DFT results

Q: What does r2SCAN+rVV10 give for ThMnAsN (space group P4/nmm)?
A: The calculated smallest valence-to-conduction band separation at the same k-point is 1.05 eV.

Q: What does HSE06 hybrid DFT give for rubidium bismuth selenide (RbBiSe2) (space group R-3m)?
A: The calculated smallest valence-to-conduction band separation at the same k-point is 2.10 eV.